First-principles data

Zr₂Ti₂Co₂Al₅ (P2/m); DFT (r2SCAN); shear modulus 74 GPa; Young's modulus 184 GPa
InSi₂Bi (I4̄2d); r2SCAN+rVV10; shear modulus 30 GPa; Young's modulus 76 GPa
AgGe₂Te₃ (Immm); r2SCAN+rVV10; shear modulus 27 GPa; Young's modulus 70 GPa
ThSi2-type yttrium disilicide; DFT (r2SCAN); shear modulus 20 GPa; Young's modulus 56 GPa
Na₁₅Ba₁₂RhAs₁₆ (P1); r2SCAN+rVV10; shear modulus 24 GPa; Young's modulus 60 GPa
KCuHfTe₃ (Cmcm); r2SCAN+rVV10; shear modulus 20 GPa; Young's modulus 49 GPa
LaTa₂O₆ (C2/m); DFT (r2SCAN); shear modulus 65 GPa; Young's modulus 169 GPa
LiCuSnO₄ (C2/m); DFT (r2SCAN); shear modulus 59 GPa; Young's modulus 149 GPa
Sc₅Ge₂Sb₂ (Cmce); r2SCAN+rVV10; shear modulus 46 GPa; Young's modulus 116 GPa
La₂CoSn₄ (Amm2); DFT (r2SCAN); shear modulus 36 GPa; Young's modulus 90 GPa
ordered Ta₀.₅Nb₀.₅O₂ (I4₁/a); DFT (r2SCAN); shear modulus 96 GPa; Young's modulus 255 GPa
Fe4Ni15As (P4/mmm); DFT (r2SCAN); shear modulus 97 GPa; Young's modulus 252 GPa
Sc3Te4 (I4/mmm); DFT (r2SCAN); shear modulus 37 GPa; Young's modulus 90 GPa
Sc₂SnS (R3̄m); r2SCAN+rVV10; shear modulus 33 GPa; Young's modulus 88 GPa
Li2Ag4In3 (C2/m); DFT (r2SCAN); shear modulus 14 GPa; Young's modulus 40 GPa
Tl₂Te₃O₇ (P1̄); DFT (r2SCAN); shear modulus 15 GPa; Young's modulus 37 GPa